Computed values

Crystal; Space group; System; Method; Result
IrPtGe4; P4/mmm, tetragonal; -; r2SCAN meta-GGA; "mass density 10.67 g/cc; mean distance to the closest neighbouring atom 2.567 angstrom; a-axis lattice constant 4.226 angstrom; c-axis length 5.909 angstrom; average Pt-site bond length (8 nearest neighbors) 2.596 angstrom"
TaNb4CN4; P3m1, trigonal; -; MACE-MPA-0 (machine-learned potential); bulk modulus B 357 GPa
BaAgP; P-6m2, hexagonal; -4.5% uniaxial strain along [0001]; HSE06 hybrid DFT; "calculated lowest direct bandgap 1.473 eV; E_strain 14.82 meV per atom; uniaxial tensile stress (negative in compression) -3.973 GPa"
NiCuIn; Amm2; -; r2SCAN meta-GGA; calculated band gap Eg 0.00 eV